| Formula | System | Functional | Remark | Initial-state oxygen 1s core-electron binding energy minus its mean value in the film without defects [eV] | Defect-induced initial-state shift in the O 1s binding energy of the same atom [eV] |
|---|---|---|---|---|---|
| amorphous InGaZnO4 | O atom (neighbours Ga at 1.89 Å (which has 4 O), Ga at 2.04 Å (5 O), Zn at 2.08 Å (4 O), Zn at 2.16 Å (4 O); 3.71 Å from the defect) at an O vacancy (charge +2; the missing O was bonded to 1 Ga and 2 Zn; nearest metals Zn at 2.3 Å, Zn at 3.0 Å, Ga at 3.4 Å, Zn at 3.5 Å and Ga at 3.6 Å) | r²SCAN | not checked against measurements; a learned potential made the glass; includes a lasting rearrangement of the glass; without the cell's charged background, about 0.2 eV higher per unit of positive charge; with the core hole its sign may differ | 0.64 | 0.82 |